At the HISS level, a (11-20)-oriented slab of MgHgI<sub>2</sub> (magnesium mercury iodide) (thickness ≈ 8 Å, indices referred to the ordered cell) shows a theoretical band gap of 2.42 eV. According to DFT (r2SCAN), a neutral phosphorus-on-arsenic antisite in Rb<sub>2</sub>AsP<sub>2</sub> (space group Fmmm, no. 69) (supercell size: 50 atoms) has a mean outward shift of the defect site's first shell of neighbours of -0.066 Å and a largest shift of a host atom of 0.078 Å. At the DFT-PBEsol level, the Mn-Co-Al compound MnCoAl<sub>2</sub> (space group Fm-3m, no. 225) shows a density of states within about 0.4 eV of the Fermi level of 1.040 states/eV per atom, a spin polarisation near the Fermi level of -71.47 % and a largest spin moment on one atom of 1.488 μB. At the vdW-DF3-opt1 level, Nb2C (space group P-3m1) shows a density of states within about 0.4 eV of the Fermi level of 0.545 states/eV per atom. At the DD-PBE0 level, rhombohedral potassium metaniobate shows a theoretical widest gap near the Fermi level of 4.044 eV and a theoretical gap between filled and empty levels of 4.044 eV. According to DFT-PBEsol, Pb<sub>8</sub>S<sub>3</sub>Se<sub>3</sub>Te<sub>2</sub> (space group Pm, no. 6) has a theoretical widest gap near the Fermi level of 0.309 eV and a theoretical gap between filled and empty levels of 0.309 eV. At the DFT (r2SCAN) level, In<sub>2</sub>Ga<sub>6</sub>AsPBi<sub>6</sub> (space group Imm2, no. 44) shows an energy of mixing from InGa3AsBi3 and InGa3PBi3 in the Amm2 structure of 0.278 meV/atom. According to DFT-PBEsol, the (0 1 0) face of FrAsH (space group C2/m, no. 12) (slab thickness = 11.5 Å) has a surface energy of 0.34 J/m2. According to DFT-PBEsol, a (001)-oriented slab of Fe-Co compound Fe<sub>4</sub>Co<sub>3</sub> (t<sub>film</sub> ≈ 10 Å, surface ∥ parent {100}_cubic, outermost Fe → Mn) has a mean distance to the nearest neighbour of 2.434 Å, a height between the outermost atoms of 8.551 Å and a distance from a replaced site to the nearest atom of the rest of the film of 2.466 Å. According to hybrid DFT (HSE06), a neutral gold-on-palladium antisite in Pd-Au-Sn compound Pd<sub>2</sub>AuSn (space group P4/mmm, no. 123) (supercell size: 32 atoms) has a density of states within about 0.4 eV of the Fermi level of 0.406 states/eV per atom. According to HSEsol, In substituting for Y in YVO4 (space group Cmcm) (1 in 6) has a theoretical widest gap near the Fermi level of 5.065 eV and a theoretical gap between filled and empty levels of 5.065 eV. As measured, undoped YVO4 (I41/amd) has an optical gap of 4.0 eV (absorption edge, approximate). According to hybrid DFT (HSE06), the (110) surface of Pd7SnP2 (space group Fmmm) (4.0 Å film) (remark: doubtful: it includes the strain energy of another functional's geometry) has a surface energy of 1.10 J/m2. At the hybrid DFT (HSE06) level, AlSb (space group F-43m) shows a theoretical widest gap near the Fermi level of 1.841 eV and a theoretical gap between filled and empty levels of 1.841 eV. In the lab, it shows a band gap of 1.62 eV (cubic, 298 K). At the PET-MAD-S 1.6 (machine-learned potential) level, Ag8Au2Sn2BiSb3 (space group Fmm2) shows a highest zone-centre vibration of the computed cell of 127.9 cm⁻¹ and an energy of mixing from Ag4AuSnSb2 and Ag4AuSnBi2 in the P-4m2 structure of 1.762 meV/atom. According to SCAN, the (10-10) surface of Ge5Si (space group P-62m) (11.9 Å film, hydrogen-capped) has an electron affinity of 3.50 eV. According to DFT (LDA), the (0001) surface of TaW2Mo2 (space group R-3m) (13.7 Å film) (remark: doubtful: it includes the strain energy of another functional's geometry) has a surface energy of 3.65 J/m2.